First-principles data

We ran optB88-vdW on YOI [#129] and found that its hole conductivity effective mass (directional harmonic mean) is 0.664 m0.

We ran GGA-PBEsol on Zr₂HfO₆ [#164] (at 8 GPa) and found that its hole conductivity effective mass (directional harmonic mean) is 0.700 m0.

We ran r²SCAN+D3(BJ) on calomel (HgCl) (+2% biaxial strain in the (100) plane) (remark: doubtful) and found that its hole conductivity effective mass (directional harmonic mean) is 1.021 m0.

We ran rev-vdW-DF2 on a sheet of ordered TiS₀.₅Se₁.₅ (on the lattice of Sn2SSe3) and found that its hole conductivity effective mass (directional harmonic mean) is 0.252 m0.

When NbLaBa₂O₆ [#12] (-2.4% biaxial strain in the (010) plane) is calculated with AM05, the hole conductivity effective mass (directional harmonic mean) is 1.512 m0.

We ran GGA-PBEsol on trigonal Cr₂NaK₃O₈ (+1% biaxial strain in the (10-10) plane) (remark: doubtful) and found that its hole conductivity effective mass (directional harmonic mean) is 4.458 m0.

When Ti₂PbSrO₆ [#225] is calculated with GGA-PBE (remark: doubtful), the hole conductivity effective mass (directional harmonic mean) is 1.424 m0.

We ran r²SCAN on ordered Sn₀.₂Ge₀.₈Te [#8] (+2.4% biaxial strain in the (001) plane, other dimensions held) and found that its hole conductivity effective mass (directional harmonic mean) is 0.223 m0 and its direction-averaged in-plane stress σ_ip (positive for tension) is 2.228 GPa.

When Ag₇LiO₄ [#166] is calculated with GGA-PBE, the hole conductivity effective mass (directional harmonic mean) is 0.529 m0.

We ran PBE+D3(BJ) on ordered AlTe₀.₅Se₀.₅ [#187] and found that its hole conductivity effective mass (directional harmonic mean) is 0.325 m0.

We ran GGA-PBEsol on ordered Si₀.₅Ge₂.₅N₄ [#6] (+1.5% biaxial strain in the (001) plane) (remark: doubtful) and found that its hole conductivity effective mass (directional harmonic mean) is 1.454 m0.

When ordered Ge₀.₂₅Si₀.₇₅O₂ [#5] (+1.6% biaxial strain in the (001) plane, other dimensions held) is calculated with WC, the hole conductivity effective mass (directional harmonic mean) is 2.299 m0.

We ran GFN1-xTB (tight binding) on SnGeSi₄N₈ [#6] and found that its hole conductivity effective mass (directional harmonic mean) is 2.432 m0.

When akimotoite (MgSiO₃) (-2% biaxial strain in the (0001) plane) is calculated with GGA-PBEsol (remark: doubtful), the hole conductivity effective mass (directional harmonic mean) is 2.843 m0.

We ran LDA on GeC₃O₈ [#5] (+4.5% biaxial strain in the (001) plane, other dimensions held) and found that its hole conductivity effective mass (directional harmonic mean) is 2.110 m0.

When ScGaAl2N4 [Cm] (at 7.5 GPa) is calculated with GGA-PBE, the hole conductivity effective mass (directional harmonic mean) is 2.021 m0.